First-principles data

When a wurtzite AlN(0001) film sandwiched between two Ag(001) electrodes under short-circuit boundary conditions (8 cation planes thick, fcc Ag strained to fit the film, abrupt single-domain model, at the interface that the polarization points away from) is calculated with r2SCAN+rVV10 (remark: not checked against measurements; the electrode is strained by up to 7.0%; an electrode reconstructed), the number of contacts from film N to electrode Ag, normalized by interface area is 13.7 per nm², the minimum d(N–Ag) across the interface (film N, electrode Ag) is 2.18 Å, the average N(film)–Ag(electrode) bond length is 2.30 Å, the number of contacts from film Al to electrode Ag, normalized by interface area is 18.9 per nm², the minimum d(Al–Ag) across the interface (film Al, electrode Ag) is 2.87 Å and the average Al(film)–Ag(electrode) bond length is 3.01 Å.